Computed values

According to TM, Ag3Cl6Cu2Na (C2) (remark: doubtful: it includes the strain energy of another functional's geometry) has a mixing enthalpy with respect to P-4m2 CuAgCl2 and P-4m2 NaAgCl2 of 1.481 meV atom⁻¹.

According to B3PW91, Ag3Cl6CuNa2 (C2) (remark: doubtful: it includes the strain energy of another functional's geometry) has a mixing enthalpy with respect to P-4m2 CuAgCl2 and P-4m2 NaAgCl2 of -0.993 meV atom⁻¹.